Crystal	Case	Method	Remark	Standard reduction potential vs. SHE [V]
one-electron aqueous reduction converting [WO2F2(OH)(H2O)]⁻ into [WOF2(OH)3]²⁻	-	r2SCAN-D4/SMD//B3LYP-D4 with no outer waters and a literature proton hydration energy	the same calculation in ωB97M-V/SMD missed its lab check; the method's mean absolute error on like measurements is 0.26 V	-1.52
aqueous half-reaction [WO3F(OH)]²⁻ + H2O + e⁻ ⇌ [WO2F(OH)3]³⁻	-	r2SCAN-D4/SMD//B3LYP-D4 with no outer waters and a literature proton hydration energy	the same calculation in ωB97M-V/SMD missed its lab check; the method's mean absolute error on like measurements is 0.26 V	-2.68
aqueous half-reaction [TeOF4(OH)]⁻ + 2 H⁺ + 2 e⁻ ⇌ [TeF4(OH)]⁻ + H2O	-	ωB97M-V/SMD//B3LYP-D4 with 12 explicit outer waters plus a DLPNO-CCSD(T) correction found without them	the method's mean absolute error on like measurements is 0.08 V	1.16
single-electron reduction of the dication [Ce(SO4)(H2O)7]²⁺ to the monocation [Ce(SO4)(H2O)7]⁺ in aqueous solution	ligand, in any protonation state: sulfate	PBE0-D3(BJ)/SMD//B3LYP-D4 with 12 explicit outer waters	the method's mean absolute error on like measurements is 0.19 V	2.11
one-electron aqueous reduction converting [WO2Cl2(OH)(H2O)]⁻ into [WOCl2(OH)3]²⁻	-	ωB97M-V/SMD//B3LYP-D4 with no outer waters and a literature proton hydration energy	this method missed its lab check; the method's mean absolute error on like measurements is 0.49 V	-0.63
0/−1 couple [Cu(H2PO4)2(H2O)4]/[Cu(H2PO4)2(H2O)]⁻ in water, with 3 H2O released	ligand, in any protonation state: phosphate	LC-ωPBE-D3(BJ)/SMD//B3LYP-D4 with no outer waters and a literature proton hydration energy	the same calculation in ωB97M-V/SMD missed its lab check; the method's mean absolute error on like measurements is 0.44 V	0.54
aqueous [AsO2(HPO4)(OH)]²⁻ + 2 H⁺ + 2 e⁻ → [As(PO4)(OH)2]²⁻ + H2O	ligand, in any protonation state: phosphate	ωB97M-V/SMD//B3LYP-D4 with no outer waters	this method missed its lab check; the method's mean absolute error on like measurements is 0.49 V	0.51
aqueous reduction half-cell reaction [PtCl(OH)3(H2O)2] + 2 e⁻ ⇌ [PtCl(OH)3]²⁻ + 2 H2O	-	ωB97M-V/SMD//B3LYP-D4 with no outer waters and a literature proton hydration energy	this method missed its lab check; the method's mean absolute error on like measurements is 0.49 V	0.67
aqueous half-reaction [VO2F(OH)]⁻ + H2O + e⁻ ⇌ [VOF(OH)3]²⁻	-	ωB97M-V/SMD//B3LYP-D4 with no outer waters and a literature proton hydration energy	this method missed its lab check; the method's mean absolute error on like measurements is 0.49 V	-0.22
the aqueous half-reaction [WOF(OH)2(H2O)2] + e⁻ ⇌ [WF(OH)4(H2O)]⁻	-	PBE0-D3(BJ)/SMD//B3LYP-D4 with no outer waters and a literature proton hydration energy	the same calculation in ωB97M-V/SMD missed its lab check; the method's mean absolute error on like measurements is 0.38 V	-1.38
one-electron reduction of aqueous [Ru(C10H12N2O8)(H2O)]⁻ to [Ru(C10H12N2O8)(H2O)]²⁻	ligand, in any protonation state: ethylenediaminetetraacetate	ωB97M-V/SMD//B3LYP-D4 with 12 explicit outer waters	the method's mean absolute error on like measurements is 0.19 V; a structure keeps a stray imaginary mode	0.11
aqueous ([GeF2(OH)3]⁻ + 2 H⁺)/([GeF2(OH)]⁻ + 2 H2O) half-cell (n = 2)	-	ωB97M-V/SMD//B3LYP-D4 with no outer waters	this method missed its lab check; the method's mean absolute error on like measurements is 0.49 V	-0.14
aqueous half-reaction [Cu(C2H4NO2)(H2O)3]⁺ + e⁻ → [Cu(C2H4NO2)(H2O)] + 2 H2O	ligand, in any protonation state: acetohydroxamate	ωB97M-V/SMD//B3LYP-D4 with no outer waters and a literature proton hydration energy	this method missed its lab check; the method's mean absolute error on like measurements is 0.49 V	0.20
one-electron reduction of [WO2F2(H2O)2] in water, yielding [WOF2(OH)2]⁻ plus free H2O	-	PBE0-D3(BJ)/SMD//B3LYP-D4 with 12 explicit outer waters	the method's mean absolute error on like measurements is 0.19 V	-0.66